Calculated properties

compound & symmetry & theory & reflectance at 450 nm [%] & reflectance at 550 nm [%] & reflectance at 633 nm [%] & reflectance at 650 nm [%] \\
\hline
MgAg12In3 & P4/mmm & r2SCAN & 63 & 79 & 87 & 88 \\
CuTi4N2S & P-6m2 & r2SCAN & 51 & 54 & 54 & 54 \\
ScPdGa & Pnma & r2SCAN & 44 & 47 & 52 & 54 \\
Y$_{3}$Ni$_{2}$Ge$_{2}$ & Immm & r2SCAN & 39 & 48 & 53 & 54 \\
LaNiIrGe2 & I-4m2 & r2SCAN & 47 & 43 & 45 & 44 \\
MgRh$_{4}$Ga$_{3}$ & R$\bar{3}$m & r2SCAN & 48 & 48 & 50 & 50 \\
Hf$_{2}$TiZn$_{5}$ & I4/mmm & r2SCAN & 51 & 52 & 58 & 58 \\
PdCu2Zn5 & I4/mmm & r2SCAN & 55 & 61 & 74 & 79 \\
BaCaRh$_{2}$Si$_{2}$ & P4mm & r2SCAN+rVV10 & 36 & 44 & 48 & 49 \\
Zr6RuO & P-1 & r2SCAN & 53 & 55 & 55 & 55 \\
Ba$_{3}$Ir$_{4}$Ge$_{4}$ & I$\bar{4}$3m & r2SCAN & 41 & 44 & 43 & 43 \\
ScMgIn$_{2}$ & P4/mmm & r2SCAN & 57 & 63 & 63 & 62 \\